Computed values

[r²SCAN+rVV10] a-AlF3, reaction Al* + 3 F* + 3 HI(g) → Al vacancy + AlI3(g) + 3 HF(g) at a top Al atom (originally bonded to 5 F), simulation cell with a 1.39 nm² cross-section parallel to the surface (remark: this method missed its lab check on which materials etch; one site of one small amorphous model): overall reaction energy per atom removed = 5.35 eV
[LAK on r²SCAN geometries] amorphous InGaZnO4 (cooled at 3 K/ps), O atom (bonded to 2 Ga and 1 Zn at 1.84 to 1.95 Å), defect-free, quenched sample 5 (remark: such values missed their lab check; a learned potential made the glass): quadrupole coupling C_Q of ¹⁷O = 5.50 MHz
[PBE0-D3(BJ)//ωB97X-D3(BJ)] the gas-phase dissociation ZnHEt → ZnEt + H (remark: not checked against measurements): bond dissociation energy at 0 K = 3.15 eV
[HSE06-D3(BJ)//r²SCAN+rVV10 with a ωB97M-V cluster correction] H/Si(001)-(2×1), H-covered everywhere but the reaction site, reaction CH3* + H* → CH4(g) (recombinative desorption) at facing atoms of two dimer rows (Ge-CH3 and Ge-H), cell cross-section 2.36 nm² parallel to the surface (remark: r2SCAN+rVV10 missed its lab check on barriers; a state with two lone dangling bonds may have a lower, spin-polarized form): activation barrier (from the start of the path) = 2.97 eV
[PBEsol ΔSCF on r²SCAN+rVV10 geometries] H-terminated Si(100)-(2×1) (one H per dimer atom), F atom (bonded to Si of the surface; one of 2 alike) of reacted F2 (split into 2 × F (on Si)), θ = 0.85 nm⁻² (remark: not checked against measurements; other products may be lower): core-level F 1s binding-energy shift (relative to F bonded to F in gaseous F2) = -6.22 eV
[optB88-vdW//rev-vdW-DF2] dissociation of adsorbed SiF4 into adsorbed SiF3 and an adsorbed F atom on Ni-terminated δ-Ni2Si(100) (axes b < a < c) (remark: the same calculation in rev-vdW-DF2 missed its lab check): activation barrier from the adsorbed reactant = 0.93 eV, energy of the transition state relative to the gas-phase reactant = 0.59 eV
[r²SCAN+rVV10] Ru monomer on W(110) with a quarter of the first-layer atoms replaced by Cr (remark: this method missed its lab check on metal adatoms; the slab's magnetism may be an artefact; the added element's arrangement is assumed): adsorption energy from the free atom (negative if bound) = -6.615 eV
[HSE] sphalerite (ZnS), interstitial hydrogen atom paired with an interstitial hydrogen atom, lowest-energy structure taken separately for each charge (remark: the pair may not be bound; not checked against measurements): transition level above valence band (+2/0) = 0.78 eV, pressure coefficient of the transition level's height above the valence band (+2/0) = -72 meV/GPa, pressure coefficient of the transition level's depth below the conduction band (+2/0) = 135 meV/GPa
[r²SCAN-D4//ωB97X-D3(BJ)] gas-phase dissociation GaH3(NCMe) → GaH2(NCMe) + H, NCMe: acetonitrile (remark: not checked against measurements): bond dissociation energy at 0 K = 3.35 eV
[transition-state theory on CCSD(T)//PBE0-D3(BJ) with Lindemann falloff] gas-phase reaction AlH2(iPr-amd) → AlH2(CH3) + CH3CH(CH3)NC(CH3)NCHCH3, iPr-amd: N,N'-diisopropylacetamidinate (remark: the same calculation in ωB97M-V missed its lab check on main-group rates; the saddle lies below the separated products; a bond opens before this saddle, over an unknown barrier): log10 of an upper bound on the rate constant in s⁻¹ (300 °C, in 100 Pa of N2) = -8.5
[optB88-vdW//rev-vdW-DF2] atomic Si adsorbed on Si-terminated tetragonal MoSi2(112) (remark: the same calculation in rev-vdW-DF2 missed its lab check): formation energy (against SiH4(g) and H2(g)) = -0.02 eV
[ωB97M-V//ωB97X-D3(BJ)] gaseous PtBr(CO), name: bromo(carbonyl)platinum: Pt 5d share of the extra electron's orbital in the relaxed anion = 51 %, Pt 6s share of the extra electron's orbital in the relaxed anion = 42 %, root-mean-square radius of the extra electron's orbital in the relaxed anion = 1.5 Å
[RPBE//rev-vdW-DF2] the reaction SiI3OCH3* → SiI2OCH3* + I* on Si-terminated TaSi2(10-12): energy of the transition state relative to the gas-phase reactant = 0.74 eV
[ωB97M-V//ωB97X-D3(BJ)] the gas-phase dissociation SiCl3(OiPr)⁺ → SiCl2(OiPr) + Cl⁺ (remark: not checked against measurements): dissociation energy at 0 K = 7.79 eV
[ωB97M-V//ωB97X-D3(BJ)] the gas-phase dissociation In(NH2)2⁺ → In(NH2)⁺ + NH2 (remark: not checked against measurements): dissociation energy at 0 K = 2.48 eV
[r²SCAN on r²SCAN+rVV10 geometries] clean RuAl(110) surface, Mo atom (in C5MoO5; bonded to 5 C and O, and to 2 Al of the surface) of reacted Mo(CO)6 (split into C5MoO5 (on Al and Ru) and CO (on Al and Ru)), θ = 1.00 nm⁻² (remark: other products may be lower): Bader charge of Mo (ground state) = 1.11 e, Bader charge of Mo (with the core hole, counting its charge) = 0.74 e, adsorbate's gain of Bader electrons with the core hole (which overstates the charge transfer) = 0.98
[RPBE//rev-vdW-DF2] splitting of chemisorbed CH3I into adsorbed CH3 and an iodine adatom on Si-terminated Mo3Si(110): activation barrier from the adsorbed reactant = 0.88 eV, energy of the transition state relative to the gas-phase reactant = 0.74 eV
[HSE] monoclinic HfO2 (P2_1/c), substitutional aluminum impurity at the hafnium site paired with an interstitial fluorine atom, charge -1, spin 1/2, about C1 symmetry, nucleus: Hf with 7 O at 2.08 to 2.28 Å and 1 F at 2.12 Å, 2.19 Å from the atom with the most spin (remark: this charge is never the stable one): net spin on the atom (in its Voronoi cell) = -0.013 electrons, net s spin on the atom (in its PAW sphere) = -0.001 electrons, net p spin on the atom (in its PAW sphere) = -0.001 electrons, net d spin on the atom (in its PAW sphere) = -0.012 electrons
[r²SCAN + spin-orbit coupling] In2Au2Sr (Pnma), structure optimized with r2SCAN, axes chosen so that c > a > b: mean Fermi velocity = 5.68 ×10⁵ m/s
[ωB97X-D3(BJ)] gaseous AsBr2, name: arsenic dibromide: zero-point energy = 0.046 eV
[r²SCAN+rVV10] amorphous Si3N4 with 4.3 NH2 and 4.3 NH per nm², reaction N-H* + MoCl5 → N-MoCl4* + HCl at a full inhibitor layer of benzotriazole (bound by benzotriazole + NH2* → C6H4N3* + NH3; 3.4 per nm²), less one molecule per cell,, 1.16 nm² cell (remark: not checked against measurements; its edge-sharing tetrahedra may be unusually reactive; one patch of a glass that a learned potential made; the slab has a lower form): reaction energy (from the separated reactants to the separated products) = -0.13 eV
[r²SCAN + spin-orbit coupling + Boltzmann transport with a constant mean free path] Ir2Si (Pnma), structure optimized with r2SCAN, axes chosen so that c > a > b (remark: the same calculation in r2SCAN missed its lab check): apparent carrier density from the size of the mean Hall coefficient at 295 K = 8.05 ×10²² cm⁻³, Hall mobility at 295 K per nm of mean free path = 0.398 cm²/(V s)
[r²SCAN+rVV10//rev-vdW-DF2] (CH3)3CN(ads) → CH3C(CH2)(CH3)N(ads) + H(ads) on Mo(110) at a Cl precoverage of 7.1 nm⁻², 1.12 nm² of surface per periodic cell (remark: not checked against measurements; the layer rearranges into a higher form than its reference, and a lower one may exist): reaction energy (each species adsorbed separately) = 0.52 eV
[r²SCAN] non-crystalline In–Ga–Zn oxide with [In]:[Ga]:[Zn] = 1:4:1, Ga atom (bonded to 4 O; 3.42 Å from the defect) at an O vacancy (charge 0; the missing O was bonded to 3 Ga; nearest metals Ga at 1.4 Å, Ga at 1.6 Å, Ga at 2.1 Å, Ga at 2.8 Å and Ga at 3.4 Å) (remark: such values missed their lab check; a learned potential made the glass): quadrupole coupling C_Q of ⁷¹Ga = -13.7 MHz, field-gradient asymmetry η = 0.44